rVV10 gives Te substituting for Se (site 3 of 3) in Nb2W2S5Se3 (P1) (1 in 6) a substitutional energy of 0.77 eV.